{"compound": "Al2AsSb", "space_group": "R3m, no. 160", "system": "+2.4% shear strain between [0001] and [1-100]", "method": "PET-OMat-S (machine-learned potential)", "energy difference ΔE with respect to the unstrained lattice [meV/atom]": 1.318, "shear stress component [GPa]": 0.660}